Co–ZrO2 interface | r2SCAN (remark: a learned potential made the glass) | work function of the parted electrode 4.379 eV | unrelaxed work of separation 1.955 J/m²